Calculated properties

A surface Zr atom (bonded to 6 O, and to S of the adsorbate; 1.1 Å below the adsorbate-free surface's top heavy atom) beside intact adsorbed EtSH on bare monoclinic-phase ZrO$_{2}$ ($\bar{1}$11) substrate (adsorbate coverage of 0.75 per nm²) was studied in HSE06 ΔSCF on r²SCAN+rVV10 geometries (remark: its lab check passed, but had no case like this; less sure for a transition metal in a compound), where its ΔE$_{B}$(Zr 3d5/2) relative to the substrate line equals 0.10 eV.